Lu3IrAg2Al3 in P-62m
functional: DFT-r2SCAN
volume per atom: 20 Å^3/atom

NaV2O4 in C2/c
functional: r2SCAN+U
ΔE_f: -2.4 eV/atom

chromium fluoride Cr2F7 in No. 2
functional: DFT-r2SCAN
ΔE_f: -2.8 eV/atom

zirconium niobium iron carbide ZrNb2Fe3C in No. 141
functional: DFT-r2SCAN
net spin moment: 0.8 Bohr magnetons per atom

intermetallic Sr7NiSn in No. 139
functional: DFT-r2SCAN
net spin moment: 0.1 Bohr magnetons per atom

tetragonal La4Co3O10
functional: DFT-r2SCAN
ΔE_f: -2.7 eV/atom

rubidium potassium gold silicide RbK2AuSi4 in No. 115
functional: r2SCAN+rVV10
crystal density: 3.24 g/cm3
cohesive energy per atom: 3.35 eV/atom

silver zirconium fluoride AgZrF6 in No. 2
functional: DFT-r2SCAN
ΔE_f: -3.0 eV/atom

sodium rhodium antimonide NaRhSb in No. 129
functional: DFT-r2SCAN
largest local moment: 0.26 μB
μ_0M_s: 0.00 T
modulus of the electron spin polarization P(E_F): 0.0 %
min(E_non-FM) − E_FM: -1 meV per magnetic atom

zirconium tin nitride ZrSnN2 in No. 160
functional: DFT-r2SCAN
crystal density: 5.98 g/cm3

barium lanthanum manganese sulfide BaLa2MnS5 in No. 140
functional: DFT-PBE
net spin moment: 0.0 Bohr magnetons per atom

potassium antimonide KSb in No. 152
functional: HSEsol
calculated electronic band gap: 1.3 eV
measured: KSb (P21/c): band gap 0.9 eV

Heusler Co2MnSb in Fm-3m
functional: DFT-PBE
crystal density: 8.98 g/cm3
signed distance to the hull of all other phases (positive above): 19 meV/atom
cohesive energy per atom: 4.22 eV/atom
DOS(E_F): 0.23 per eV per atom

LaC6 in R-3m
functional: DFT-r2SCAN
volume per atom: 11 Å^3/atom

lithium tin oxide Li4SnO4 in No. 215
functional: r2SCANh
ΔE_f: -2.0 eV/atom

sodium beryllium fluoroborate in No. 4
functional: DFT-r2SCAN
crystal density: 2.51 g/cm3
signed distance to the hull of all other phases (positive above): 15 meV/atom
cohesive energy per atom: 5.77 eV/atom

rock salt barium sulphide in No. 225
functional: diffusion Monte Carlo on cohesion (with LDA's fixed nodes)
atomisation energy per atom calculated with diffusion QMC: 4.83 eV/atom
measured: cohesive energy 217.6 kcal/mol, or 4.718 eV per atom (experimental atomization energy per formula unit)

MnV2O7 in C2, element: H
functional: DFT-r2SCAN
interstitial hydrogen storage capacity: 198 mAh/g
max. H insertion strain (fully filled): 11.3 %

magnesium manganese fluoride MgMn2F6 in No. 12
functional: DFT-r2SCAN
crystal density: 3.71 g/cm3
cohesive energy per atom: 4.69 eV/atom

MgPt2Bi2 in I4/mmm
functional: DFT-r2SCAN
incompressibility: 61 GPa

MnRh2TeSe3 in No. 44
functional: r2SCAN+rVV10
crystal density: 6.87 g/cm3
signed distance to the hull of all other phases (positive above): 56 meV/atom
cohesive energy per atom: 4.24 eV/atom

rubidium zinc gallium arsenide RbZnGaAs2 in No. 119
functional: a learned potential, which relaxed it where DFT didn't
equilibrium volume predicted by a machine-learned interatomic potential: 24.25 Å^3/atom
formation energy ΔE_f predicted by a machine-learned interatomic potential (MLIP) for its own relaxed structure: -0.489 eV/atom
energy above hull (E_hull) from relaxation with only a machine learning interatomic potential: 18 meV/atom

rhodium(III) oxide hydroxide in No. 160, spin polarisation off
functional: DFT-r2SCAN
volume per atom: 9 Å^3/atom

intermetallic TiVRhAl in No. 216
functional: DFT-PBE
crystal density: 6.45 g/cm3
cohesive energy per atom: 5.55 eV/atom

Eu(OH)Cl in No. 160
functional: r2SCAN+rVV10
crystal density: 4.80 g/cm3
signed distance to the hull of all other phases (positive above): 10 meV/atom
cohesive energy per atom: 4.55 eV/atom

NaCuZnS2 in P3m1
functional: HSEsol
net spin moment: 0.0 Bohr magnetons per atom

potassium tantalum selenide K3TaSe4 in No. 215
functional: DFT-PBE
crystal density: 1.94 g/cm3
cohesive energy per atom: 3.76 eV/atom

ordered CuFeTe0.5S1.5 in No. 5
functional: DFT-r2SCAN
volume per atom: 20 Å^3/atom

CsCuSe3 in C2/c
functional: DFT-r2SCAN
ΔE_f: -0.5 eV/atom

Ba3Au in P6322
functional: DFT-r2SCAN
largest local moment: 0.02 μB
μ_0M_s: 0.02 T
modulus of the electron spin polarization P(E_F): 11 %
min(E_non-FM) − E_FM: 50 meV per magnetic atom

potassium chromium vanadium oxide KCrVO6 in No. 4
functional: r2SCAN+rVV10
volume per atom: 14 Å^3/atom

europium gadolinium selenide EuGd2Se4 in No. 122
functional: DFT-PBE
crystal density: 7.40 g/cm3
signed distance to the hull of all other phases (positive above): -4 meV/atom
cohesive energy per atom: 4.77 eV/atom